Simulation summary

r²SCAN predicts that Mg5HgSSe5 in #146 has an atomic volume of 26 Å3/atom.
rev-vdW-DF2 predicts that ruthenium tetraoxide (RuO4) in #15 (at a pressure of 3 GPa) (remark: doubtful) has a directional harmonic mean hole mass ⟨1/mh*⟩⁻¹ of 1.909 m_0.
MACE-MPA-0 (machine-learned potential) gives AgCu2 in #63 an atomic volume of 14 Å3/atom.
HSE06+D3 gives tetradymite-type Bi2Se2Te (+1.5% (11-20) biaxial strain) an electron effective mass m* of 0.15 m_0.
rev-vdW-DF2 predicts that Nb3Te2 in #139 has a lowest zone-center optical phonon frequency (negative if imaginary) of 52.13 cm^-1.
GGA-PBEsol predicts that RhPd2Pt2 in #12 has an atomic volume of 14 Å3/atom.
PET-MAD-S 1.6 (machine-learned potential) gives Ag5Al4 in P63/mcm a lowest zone-center optical phonon frequency (negative if imaginary) of -60.68 cm^-1.
HSE predicts that Ba3Au2P4 in #12 has an enthalpy of formation of -0.9 eV atom⁻¹.